Relaxed structures from a DFT study of TiBr4 adsorbed on Al-terminated Al3Ti(110) precovered with 7.1 CH3 per nm²

They can include metastable forms and reference structures, such as a clean host or a free molecule. Learned potentials proposed many of the starting structures, and made any amorphous part.

A slab (Al66Br4C10H30Ti19, net moment 0.1 μB), relaxed in rev-vdW-DF2 with the first 48 atoms held:
129
Lattice="10.842 0 0 -2.7105 12.9145 0 0 0 30" pbc="T T F"
Al 1.355 2.152 6
Al 4.066 2.152 6
Al 6.776 2.152 6
Al 9.487 2.152 6
Al -1.355 6.457 6
Al 1.355 6.457 6
Al 4.066 6.457 6
Al 6.776 6.457 6
Al -1.355 10.762 6
Al 1.355 10.762 6
Al 4.066 10.762 6
Al 6.776 10.762 6
Al 0 0 7.355
Ti 2.711 0 7.355
Al 5.421 0 7.355
Ti 8.132 0 7.355
Ti 0 4.305 7.355
Al 2.71 4.305 7.355
Ti 5.421 4.305 7.355
Al 8.132 4.305 7.355
Al 0 8.61 7.355
Ti 2.711 8.61 7.355
Al 5.421 8.61 7.355
Ti 8.131 8.61 7.355
Al 1.355 2.152 8.71
Al 4.066 2.152 8.71
Al 6.776 2.152 8.71
Al 9.487 2.152 8.71
Al -1.355 6.457 8.71
Al 1.355 6.457 8.71
Al 4.066 6.457 8.71
Al 6.776 6.457 8.71
Al -1.355 10.762 8.71
Al 1.355 10.762 8.71
Al 4.066 10.762 8.71
Al 6.776 10.762 8.71
Ti 0 0 10.066
Al 2.711 0 10.066
Ti 5.421 0 10.066
Al 8.132 0 10.066
Al 0 4.305 10.066
Ti 2.71 4.305 10.066
Al 5.421 4.305 10.066
Ti 8.132 4.305 10.066
Ti 0 8.61 10.066
Al 2.711 8.61 10.066
Ti 5.421 8.61 10.066
Al 8.131 8.61 10.066
Al 9.482 2.159 11.277
Al 4.084 6.445 11.325
Al 1.351 10.754 11.28
Al 1.356 2.134 11.449
Al 4.077 2.142 11.435
Al 6.779 2.183 11.445
Al 1.362 6.448 11.448
Al 6.75 6.496 11.448
Al 4.055 10.785 11.448
Al 6.79 10.778 11.436
Al 9.456 6.439 11.454
Al -1.337 10.72 11.468
Ti 8.145 0.047 12.696
Ti 0.007 4.264 12.695
Ti 2.701 8.611 12.713
Ti 0.022 12.886 12.714
Ti 5.415 4.307 12.792
Al 5.452 0.054 12.934
Al 8.129 4.336 12.886
Ti 8.103 8.597 12.861
Al 5.383 8.754 12.906
Al -2.671 12.879 12.911
Al 2.7 4.229 12.989
Al -0.013 8.488 13.012
Al 9.504 2.145 13.844
Al 1.362 10.754 13.838
Al 4.058 6.516 13.885
Al 6.764 6.481 14.099
Al 4.053 2.045 14.225
Al -1.251 6.235 14.235
Al 6.743 10.928 14.198
Al 1.303 2.134 14.282
Al 6.847 2.147 14.252
Al 1.437 6.413 14.291
Al -1.289 10.781 14.263
Al 4.008 10.792 14.267
H 5.24 4.308 15.13
H 7.963 8.757 15.173
C 5.28 5.409 15.319
C 7.266 7.926 15.435
H 6.332 8.392 15.788
H 4.374 5.633 15.924
H 6.095 5.56 16.054
C 6.862 11.479 16.142
C 4.136 1.638 16.203
C 7.315 2.356 16.205
C 9.395 5.675 16.161
C -0.86 10.494 16.216
C 3.629 10.783 16.246
C 0.905 2.144 16.262
H 8.288 2.856 16.344
H -0.702 4.883 16.341
C 1.67 6.581 16.291
H 7.758 7.424 16.28
H 0.048 9.875 16.323
H 7.78 12.059 16.316
H 5.057 1.09 16.444
H 8.405 5.243 16.378
H 6.007 12.131 16.371
H 3.286 0.998 16.477
H -0.131 2.439 16.491
H 2.719 10.21 16.488
H 2.633 7.048 16.552
H 3.492 11.812 16.615
H 1.075 1.151 16.706
H 7.385 1.364 16.681
H 0.881 7.226 16.708
H -0.669 11.457 16.717
H 4.102 2.543 16.831
H 1.57 2.863 16.767
H 6.563 2.945 16.752
H 1.608 5.602 16.793
H -1.675 9.983 16.75
H 4.463 10.33 16.802
H 6.85 10.629 16.841
H -1.259 6.485 16.883
Br 4.725 7.898 18.516
Br 6.892 4.843 19.136
Br 8.444 8.332 19.259
Ti 6.535 7.072 19.764
Br 6.058 7.204 22.042

A slab (Al66Br4C10H30Ti19), relaxed in rev-vdW-DF2 with the first 48 atoms held:
129
Lattice="10.842 0 0 -2.7105 12.9145 0 0 0 30" pbc="T T F"
Al 1.355 2.152 6
Al 4.066 2.152 6
Al 6.776 2.152 6
Al 9.487 2.152 6
Al -1.355 6.457 6
Al 1.355 6.457 6
Al 4.066 6.457 6
Al 6.776 6.457 6
Al -1.355 10.762 6
Al 1.355 10.762 6
Al 4.066 10.762 6
Al 6.776 10.762 6
Al 0 0 7.355
Ti 2.711 0 7.355
Al 5.421 0 7.355
Ti 8.132 0 7.355
Ti 0 4.305 7.355
Al 2.71 4.305 7.355
Ti 5.421 4.305 7.355
Al 8.132 4.305 7.355
Al 0 8.61 7.355
Ti 2.711 8.61 7.355
Al 5.421 8.61 7.355
Ti 8.131 8.61 7.355
Al 1.355 2.152 8.71
Al 4.066 2.152 8.71
Al 6.776 2.152 8.71
Al 9.487 2.152 8.71
Al -1.355 6.457 8.71
Al 1.355 6.457 8.71
Al 4.066 6.457 8.71
Al 6.776 6.457 8.71
Al -1.355 10.762 8.71
Al 1.355 10.762 8.71
Al 4.066 10.762 8.71
Al 6.776 10.762 8.71
Ti 0 0 10.066
Al 2.711 0 10.066
Ti 5.421 0 10.066
Al 8.132 0 10.066
Al 0 4.305 10.066
Ti 2.71 4.305 10.066
Al 5.421 4.305 10.066
Ti 8.132 4.305 10.066
Ti 0 8.61 10.066
Al 2.711 8.61 10.066
Ti 5.421 8.61 10.066
Al 8.131 8.61 10.066
Al 4.061 6.44 11.347
Al 4.074 2.128 11.379
Al 6.796 2.141 11.39
Al 9.487 2.175 11.395
Al 1.355 6.481 11.361
Al 6.764 6.497 11.424
Al 9.455 6.46 11.428
Al 4.051 10.743 11.431
Al -1.347 10.761 11.432
Al 6.778 10.766 11.431
Al 1.355 2.176 11.524
Al 1.355 10.731 11.541
Ti 2.723 0.006 12.731
Ti 0.012 4.339 12.741
Al 5.479 0.019 12.826
Ti 8.142 0.018 12.768
Al 10.835 0.011 12.839
Al 8.161 4.359 12.849
Al -0.078 8.511 12.75
Ti 2.692 8.522 12.767
Ti 8.112 8.597 12.812
Al 5.388 8.694 12.834
Al 2.739 4.296 12.939
Ti 5.408 4.304 12.851
Al 9.491 2.137 13.979
Al 6.753 2.308 14.015
Al 1.439 6.343 13.998
Al 4.187 6.521 13.997
Al 3.955 2.055 14.07
Al 6.837 6.332 14.081
Al -1.233 6.332 14.219
Al -1.147 10.664 14.18
Al 4.03 10.767 14.152
Al 6.805 10.911 14.186
H 0.222 4.205 14.815
H 2.259 8.955 14.799
Al 1.3 11.901 14.802
H 8.176 8.643 14.934
H 8.005 0.057 15.049
Al 1.638 0.665 14.966
C 1.744 8.011 15.129
C -0.259 3.254 15.177
C 7.393 7.899 15.24
C 7.987 1.154 15.277
H 0.747 8.317 15.453
H 6.513 8.46 15.558
H 0.568 2.78 15.71
Ti 4.889 4.352 15.7
H 7.099 1.279 15.934
H 9.861 3.611 15.933
H 8.823 1.351 15.974
H 2.318 7.685 16.011
H 7.835 7.434 16.133
C -0.945 10.165 16.138
C 4.171 10.263 16.1
C -0.883 6.441 16.21
H 5.039 9.606 16.236
C 7.044 11.242 16.16
H -1.756 9.484 16.423
H 0 9.655 16.352
H 7.96 11.806 16.352
Br 2.482 4.45 16.496
H 0.086 5.987 16.47
Br 4.681 6.816 16.501
H 3.293 9.715 16.455
H 6.211 11.841 16.547
Br 4.651 1.928 16.55
H -0.879 7.471 16.591
H 4.312 11.135 16.749
Br 7.076 4.303 16.846
H 9.189 5.88 16.759
H 7.094 10.321 16.755
H -0.997 11.023 16.817
C 1.615 11.733 16.76
C 1.182 0.872 16.889
H 0.103 0.997 17.059
H 1.612 10.69 17.097
H 2.567 12.184 17.06
H 1.692 1.763 17.287
H 0.809 12.258 17.291
H 1.51 0.009 17.487

A slab (Al66Br4C10H30Ti19), relaxed in rev-vdW-DF2 with the first 48 atoms held:
129
Lattice="10.842 0 0 -2.7105 12.9145 0 0 0 30" pbc="T T F"
Al 1.355 2.152 6
Al 4.066 2.152 6
Al 6.776 2.152 6
Al 9.487 2.152 6
Al -1.355 6.457 6
Al 1.355 6.457 6
Al 4.066 6.457 6
Al 6.776 6.457 6
Al -1.355 10.762 6
Al 1.355 10.762 6
Al 4.066 10.762 6
Al 6.776 10.762 6
Al 0 0 7.355
Ti 2.711 0 7.355
Al 5.421 0 7.355
Ti 8.132 0 7.355
Ti 0 4.305 7.355
Al 2.71 4.305 7.355
Ti 5.421 4.305 7.355
Al 8.132 4.305 7.355
Al 0 8.61 7.355
Ti 2.711 8.61 7.355
Al 5.421 8.61 7.355
Ti 8.131 8.61 7.355
Al 1.355 2.152 8.71
Al 4.066 2.152 8.71
Al 6.776 2.152 8.71
Al 9.487 2.152 8.71
Al -1.355 6.457 8.71
Al 1.355 6.457 8.71
Al 4.066 6.457 8.71
Al 6.776 6.457 8.71
Al -1.355 10.762 8.71
Al 1.355 10.762 8.71
Al 4.066 10.762 8.71
Al 6.776 10.762 8.71
Ti 0 0 10.066
Al 2.711 0 10.066
Ti 5.421 0 10.066
Al 8.132 0 10.066
Al 0 4.305 10.066
Ti 2.71 4.305 10.066
Al 5.421 4.305 10.066
Ti 8.132 4.305 10.066
Ti 0 8.61 10.066
Al 2.711 8.61 10.066
Ti 5.421 8.61 10.066
Al 8.131 8.61 10.066
Al 9.479 2.158 11.281
Al 1.364 10.756 11.283
Al 4.079 2.14 11.439
Al 1.363 6.446 11.424
Al 4.075 6.422 11.379
Al 9.471 6.437 11.426
Al -1.323 10.741 11.439
Al 4.06 10.772 11.45
Al 6.785 10.796 11.416
Al 1.347 2.131 11.454
Al 6.786 2.183 11.463
Al 6.749 6.498 11.451
Ti 8.155 0.019 12.719
Ti -0.019 4.287 12.705
Ti 2.723 8.591 12.713
Ti 8.162 8.669 12.741
Ti 0.022 12.865 12.717
Ti 5.398 4.327 12.846
Al 5.464 0.033 12.93
Al 2.667 4.214 12.913
Al 8.103 4.36 12.944
Al 0.012 8.524 12.947
Al 5.436 8.712 12.922
Al -2.67 12.846 12.944
Al 9.491 2.143 13.842
Al 1.374 10.749 13.843
Al 4.072 6.513 14.002
Al 4.049 2.029 14.19
Al -1.301 6.363 14.216
Al 1.394 6.471 14.23
Al 6.856 6.63 14.151
Al 6.79 10.802 14.222
Al 1.295 2.169 14.277
Al 6.837 2.162 14.273
Al -1.287 10.669 14.297
Al 4.023 10.748 14.269
H 5.214 4.284 15.165
C 4.526 5.132 15.43
H 3.595 4.672 15.795
C 6.675 7.456 15.988
C 4.135 1.448 16.127
H 5.702 7.96 16.101
H 7.464 8.219 16.096
C 6.86 11.473 16.131
C 7.269 2.339 16.235
C 9.384 5.831 16.159
C 1.635 6.753 16.215
H 5.04 0.846 16.294
C 0.968 2.251 16.262
H 8.458 5.262 16.326
H 5.024 5.645 16.266
C -0.869 10.43 16.256
C 3.697 10.624 16.255
H 7.783 12.047 16.299
H 6.008 12.141 16.323
H 3.266 0.815 16.354
H 8.232 2.855 16.387
H -0.61 5.179 16.413
H 2.593 7.245 16.447
H 0.068 9.86 16.379
H 0.002 2.726 16.498
H 2.766 10.081 16.481
H 0.829 7.407 16.583
H 0.97 1.245 16.71
H 7.347 1.347 16.708
H 4.523 10.091 16.749
H 3.624 11.629 16.701
H 4.145 2.295 16.83
H 1.758 2.843 16.75
H 6.497 2.916 16.768
H 1.59 5.807 16.776
H 6.798 6.727 16.802
H 9.389 6.696 16.839
H -1.668 9.877 16.773
H -0.738 11.401 16.759
H 6.828 10.645 16.858
Br 4.282 7.773 19.059
Br 3.017 4.182 19.154
Br 6.761 4.89 19.196
Ti 4.672 5.641 19.933
Br 4.631 5.716 22.261

A slab (Al66Br4C10H30Ti19), relaxed in rev-vdW-DF2 with the first 48 atoms held:
129
Lattice="10.842 0 0 -2.7105 12.9145 0 0 0 30" pbc="T T F"
Al 1.355 2.152 6
Al 4.066 2.152 6
Al 6.776 2.152 6
Al 9.487 2.152 6
Al -1.355 6.457 6
Al 1.355 6.457 6
Al 4.066 6.457 6
Al 6.776 6.457 6
Al -1.355 10.762 6
Al 1.355 10.762 6
Al 4.066 10.762 6
Al 6.776 10.762 6
Al 0 0 7.355
Ti 2.711 0 7.355
Al 5.421 0 7.355
Ti 8.132 0 7.355
Ti 0 4.305 7.355
Al 2.71 4.305 7.355
Ti 5.421 4.305 7.355
Al 8.132 4.305 7.355
Al 0 8.61 7.355
Ti 2.711 8.61 7.355
Al 5.421 8.61 7.355
Ti 8.131 8.61 7.355
Al 1.355 2.152 8.71
Al 4.066 2.152 8.71
Al 6.776 2.152 8.71
Al 9.487 2.152 8.71
Al -1.355 6.457 8.71
Al 1.355 6.457 8.71
Al 4.066 6.457 8.71
Al 6.776 6.457 8.71
Al -1.355 10.762 8.71
Al 1.355 10.762 8.71
Al 4.066 10.762 8.71
Al 6.776 10.762 8.71
Ti 0 0 10.066
Al 2.711 0 10.066
Ti 5.421 0 10.066
Al 8.132 0 10.066
Al 0 4.305 10.066
Ti 2.71 4.305 10.066
Al 5.421 4.305 10.066
Ti 8.132 4.305 10.066
Ti 0 8.61 10.066
Al 2.711 8.61 10.066
Ti 5.421 8.61 10.066
Al 8.131 8.61 10.066
Al 4.065 6.465 11.339
Al 1.341 2.139 11.419
Al 4.088 2.135 11.352
Al 6.796 2.131 11.385
Al 1.356 6.496 11.393
Al 6.772 6.482 11.445
Al -1.384 10.755 11.411
Al 1.342 10.759 11.426
Al 4.034 10.767 11.422
Al 6.745 10.755 11.428
Al 9.5 2.152 11.54
Al -1.347 6.478 11.478
Ti 2.685 0.011 12.674
Ti 8.078 0.038 12.751
Ti 0.086 4.306 12.768
Ti 5.42 4.311 12.808
Ti 2.658 8.596 12.798
Ti 8.071 8.56 12.832
Al -0.078 8.675 12.826
Al 5.353 8.735 12.817
Al 8.13 12.843 12.8
Al 5.407 0.015 12.853
Al 8.19 4.349 12.853
Al 2.75 4.231 13.032
Al 6.726 2.275 14.009
Al 1.423 6.344 14.01
Al 4.132 6.524 13.959
Al 1.26 1.998 14.124
Al 4.013 2.041 14.063
Al 6.807 6.232 14.176
Al -1.354 10.672 14.225
Al 4.042 10.723 14.234
Al 1.32 11.022 14.173
Al 6.757 10.986 14.197
Al -1.231 6.193 14.302
H 8.685 0.458 14.735
H 8.05 8.64 14.938
H 2.343 8.759 14.964
C 8.086 1.338 15.095
C 1.641 7.926 15.242
C 7.225 7.927 15.212
H 8.862 2.06 15.38
Al 0.075 3.952 15.51
H 0.689 8.388 15.511
H 6.337 8.512 15.457
Ti 4.726 4.371 15.618
H 1.558 0.256 15.912
H 7.578 0.977 16.005
C 1.088 1.246 16.005
H 2.102 7.495 16.145
C 1.515 11.573 16.099
H 7.607 7.505 16.154
C 4.162 10.234 16.192
C -1.185 10.279 16.208
C 6.902 11.407 16.165
H 2.43 12.164 16.22
H 0.047 1.099 16.322
C -1.045 6.649 16.277
H 0.665 12.22 16.346
H -1.106 7.737 16.4
H 5.06 9.643 16.402
H -0.263 9.729 16.428
H 7.794 12.01 16.355
Br 4.582 1.958 16.521
Br 4.531 6.812 16.467
H 3.296 9.636 16.497
H 6.029 11.996 16.463
H 8.81 9.677 16.555
Br 2.263 4.527 16.698
Br 6.947 4.468 16.668
H -0.078 6.348 16.71
H 1.628 1.801 16.781
H 6.946 10.518 16.807
H 1.539 10.742 16.814
H 4.197 11.124 16.834
H -1.163 11.193 16.814
H 9.008 6.192 16.888
H 9.2 2.89 17.227
C 10.105 3.507 17.275
H 9.857 4.42 17.834
H 0.015 2.957 17.858

A slab (Al66Br4C10H30Ti19), relaxed in rev-vdW-DF2 with the first 48 atoms held:
129
Lattice="10.842 0 0 -2.7105 12.9145 0 0 0 30" pbc="T T F"
Al 1.355 2.152 6
Al 4.066 2.152 6
Al 6.776 2.152 6
Al 9.487 2.152 6
Al -1.355 6.457 6
Al 1.355 6.457 6
Al 4.066 6.457 6
Al 6.776 6.457 6
Al -1.355 10.762 6
Al 1.355 10.762 6
Al 4.066 10.762 6
Al 6.776 10.762 6
Al 0 0 7.355
Ti 2.71 0 7.355
Al 5.421 0 7.355
Ti 8.132 0 7.355
Ti 0 4.305 7.355
Al 2.71 4.305 7.355
Ti 5.421 4.305 7.355
Al 8.132 4.305 7.355
Al 0 8.61 7.355
Ti 2.71 8.61 7.355
Al 5.421 8.61 7.355
Ti 8.132 8.61 7.355
Al 1.355 2.152 8.71
Al 4.066 2.152 8.71
Al 6.776 2.152 8.71
Al 9.487 2.152 8.71
Al -1.355 6.457 8.71
Al 1.355 6.457 8.71
Al 4.066 6.457 8.71
Al 6.776 6.457 8.71
Al -1.355 10.762 8.71
Al 1.355 10.762 8.71
Al 4.066 10.762 8.71
Al 6.776 10.762 8.71
Ti 0 0 10.066
Al 2.71 0 10.066
Ti 5.421 0 10.066
Al 8.132 0 10.066
Al 0 4.305 10.066
Ti 2.71 4.305 10.066
Al 5.421 4.305 10.066
Ti 8.132 4.305 10.066
Ti 0 8.61 10.066
Al 2.71 8.61 10.066
Ti 5.421 8.61 10.066
Al 8.132 8.61 10.066
Al 9.479 2.158 11.282
Al 1.363 10.756 11.283
Al 4.079 2.139 11.438
Al 1.363 6.446 11.425
Al 4.075 6.423 11.38
Al 9.471 6.436 11.428
Al 6.75 6.499 11.442
Al -1.323 10.741 11.44
Al 4.059 10.773 11.45
Al 6.786 10.796 11.417
Al 1.348 2.13 11.456
Al 6.786 2.183 11.461
Ti 8.156 0.019 12.719
Ti -0.018 4.286 12.705
Ti 2.723 8.59 12.714
Ti 8.16 8.668 12.742
Ti 0.023 12.865 12.719
Ti 5.4 4.325 12.844
Al 5.464 0.034 12.93
Al 2.669 4.215 12.913
Al 8.105 4.354 12.94
Al 0.011 8.521 12.95
Al 5.434 8.716 12.92
Al -2.669 12.846 12.948
Al 9.493 2.142 13.845
Al 1.374 10.748 13.844
Al 4.071 6.51 14.007
Al 6.853 6.612 14.124
Al 4.05 2.029 14.191
Al -1.301 6.356 14.217
Al 1.393 6.47 14.236
Al 6.79 10.803 14.223
Al 1.296 2.176 14.284
Al 6.838 2.161 14.271
Al -1.287 10.668 14.296
Al 4.024 10.751 14.27
H 5.219 4.295 15.181
C 4.521 5.135 15.443
H 3.591 4.667 15.796
C 6.674 7.459 15.949
C 4.132 1.452 16.129
H 5.7 7.96 16.072
H 7.462 8.221 16.062
C 6.861 11.467 16.136
C 7.266 2.345 16.235
C 9.374 5.838 16.163
C 1.636 6.736 16.225
H 5.041 0.857 16.303
C 0.976 2.266 16.271
H 8.449 5.267 16.331
H 5.006 5.652 16.285
C -0.869 10.416 16.254
C 3.693 10.646 16.256
H 7.791 12.029 16.31
H 6.018 12.147 16.323
H 3.267 0.811 16.351
H 8.226 2.865 16.387
H -0.619 5.189 16.424
H 0.053 9.821 16.374
H 0.005 2.731 16.504
H 2.589 7.236 16.455
H 2.746 10.134 16.488
H 0.824 7.376 16.603
H 0.987 1.262 16.723
H 7.345 1.355 16.711
H 3.652 11.655 16.697
H 4.13 2.299 16.832
H 1.758 2.868 16.761
H 6.49 2.922 16.762
H 1.605 5.783 16.776
H 6.803 6.721 16.754
H 9.375 6.707 16.838
H -1.682 9.88 16.768
H 4.503 10.089 16.753
H -0.714 11.381 16.762
H 6.814 10.639 16.86
Br 4.223 7.834 19.064
Br 6.697 4.932 19.181
Br 7.973 8.538 19.413
Ti 6.235 7.082 19.988
Br 6.033 7.002 22.307
